r²SCAN ΔSCF on r²SCAN+rVV10 geometries run on bare Ru(0001), surface Ru atom (bonded to 9 Ru, and to Al and C of the adsorbate; 0.1 Å above the adsorbate-free surface's top heavy atom; one of 2 alike) beside intact adsorbed AlMe2(OiPr), coverage 0.99 per nm² (remark: its lab check passed, but had no case like this; at best metastable, as a reacted form is lower) finished: Ru 3d5/2 core-level binding energy relative to E_F (calibrated against one experimental peak) = 279.69 eV, Ru 3d5/2 binding energy shift relative to the substrate peak = -0.30 eV, Ru 3d5/2 BE shift from the substrate line (initial-state part only) = -0.28 eV, final-state relaxation term in BE(Ru 3d5/2) − BE(substrate Ru 3d5/2) = -0.02 eV
PBEsol ΔSCF on r²SCAN+rVV10 geometries run on clean RuAl(110) slab, surface Ru atom (bonded to 6 Al and 4 Ru, and to C and O of the adsorbate; 0.1 Å above the adsorbate-free surface's top heavy atom; one of 2 alike) beside intact adsorbed Co(CO)3(NO), coverage 1.00 × 10¹⁴ cm⁻² (remark: its lab check passed, but had no case like this; its calibration, in a metal, may not carry over; at best metastable, as a reacted form is lower) finished: Ru 3d5/2 core-level binding energy relative to E_F (calibrated against one experimental peak) = 278.86 eV